First-principles data

Ga2AlN3 [I-4m2], neutral Ga vacancy (V_Ga), 30 atoms per supercell, pure elements as reference by DFT-PBEsol → formation energy E_f 7.57 eV
MgB2TiO6 [R-3], neutral B vacancy (V_B), 40 atoms per supercell, pure elements as reference by SevenNet-l3i5 (machine-learned potential) → formation energy E_f 9.86 eV
Mn2CoAl [F-43m], neutral Al on the Co site (Al_Co), 32 atoms per supercell, pure elements as reference by DFT-PBEsol (remark: doubtful) → formation energy E_f 0.74 eV
TiZrCN [P4/mmm], neutral N vacancy, 32-atom cell, from the pure elements by DFT (LDA) (remark: doubtful: it includes the strain energy of another functional's geometry) → formation energy E_f 3.05 eV
Sr3P4 [P1], neutral Sr vacancy (V_Sr) (site 2 of 2), 28-atom host supercell, P-rich regime by DFT (r2SCAN) → formation energy E_f 1.93 eV
KCrP2S7 [C2], neutral S vacancy (V_S) (site 4 of 4), 33 atoms per supercell, pure elements as reference by DFT-PBE → formation energy E_f 1.05 eV
Mg8S4Se3Te [P3m1], neutral S vacancy (site 3 of 4), 48-atom cell, from the pure elements by optB88-vdW (remark: doubtful: it includes the strain energy of another functional's geometry) → formation energy E_f 4.45 eV
SnZnSe2 [R3m], neutral Sn-on-Se antisite (next to 3 Sn), 28-atom cell, from the pure elements by PBE+D3 (remark: doubtful: it includes the strain energy of another functional's geometry) → formation energy E_f 1.35 eV
LiH [R-3m], neutral H vacancy (V_H), in-plane strain: -2.4% biaxial, plane: (111), cell size: 54 atoms, μ_H at the H-rich limit by DFT (LDA) (remark: doubtful: it includes the strain energy of another functional's geometry) → formation energy E_f 1.81 eV
ordered PtGe0.5Si0.5 [P4mm], neutral Si on the Ge site (Si_Ge), 32 atoms per supercell, pure elements as reference by DFT-PBEsol → formation energy E_f -0.61 eV
Hf3S5Te, neutral Hf vacancy (V_Hf) (6-fold site) in a sheet, 27 atoms per supercell, pure elements as reference by r²SCAN+rVV10 (remark: doubtful: it includes the strain energy of another functional's geometry) → formation energy E_f 6.95 eV
ordered Sn0.5Ge0.25Si0.25 [P3m1], neutral interstitial Ge (Ge_i), 32 atoms per supercell, pure elements as reference by DFT (LDA) (remark: doubtful) → formation energy E_f 1.50 eV